Calculated properties

| formula | functional | remark | mean Born charge (As) [e] | mean Born charge (S) [e] |
|---|---|---|---|---|
| amorphous S-As (25 at.% As, balance S) | r2SCAN+rVV10 | a learned potential made the glass | 1.70 | -0.57 |